Computed values

| Formula | System | Theory | Remark | Result |
|---|---|---|---|---|
| Q³ α-cristobalite SiO₂(101) surface (4.9 SiOH nm⁻²) | band of the bend of OH bonded to Si (mixed with the Si-O stretch of OH bonded to Si; one mode per cell) at the reacting site after the step O-HfCl3* + H2Se → O-HfCl2(SeH)* + HCl (earlier: HfCl4 binds at O-H and loses Cl as HCl), slab model with a cell area of 1.6 nm² | GGA-PBEsol | such values missed their lab check in r2SCAN+rVV10; the product may have lower forms | harmonic frequency ω 996 cm^-1 |
| polar orthorhombic (Pca21) ZrO₂ with Ce on 12.5% of the cation sites | film orientation (111), biaxial strain 0%, one Zr₂₈Ce₄O₆₄ SQS, switching path: uniform, via tetragonal | r²SCAN+rVV10 | this method missed its lab check; real films switch at far lower fields | forward-switching intrinsic Ec, from the steepest gradient of the energy–polarization path 7.1 MV/cm; backward intrinsic coercive field (maximum-slope estimate from the switching path) 6.6 MV/cm |